First-principles data

Crystal  Theory  Work of separation per unit area [J m⁻²]  Shortest interatomic distance across the interface [angstrom]  Interfacial contact potential [eV]
Nb(110) on NbSe$_{2}$(0001), lattice match 2  r²SCAN+rVV10  2.48  2.58  -1.10